Computed values

Q: What does r2SCAN meta-GGA give for an O vacancy (charge +1; the missing O was bonded to 1 Ga and 3 Zn; nearest metals Ga at 1.6 Å, Zn at 2.0 Å, Zn at 2.1 Å, Zn at 2.3 Å and Zn at 3.3 Å) in In-Ga-Zn oxide (amorphous, 1:1:2 metal atomic ratio) (remark: not checked against measurements; a learned potential made the glass; this form is never the stable one in HSE06)?
A: The second-moment width √M_2 of the full In, Ga and H ESR hyperfine envelope is 48.2 mT, the rms width of the whole ESR spectrum from In, Ga and H hyperfine coupling with the dominant nucleus omitted is 8.7 mT and the participation ratio (PR) of the spin density as a fraction of a roughly 160-atom cell is 0.060.

Q: What does ωB97M-V without VV10//ωB97X-D3(BJ) give for gaseous SiH(OEt)2 (name: diethoxohydridosilicon)?
A: The total dipole moment is 1.42 D.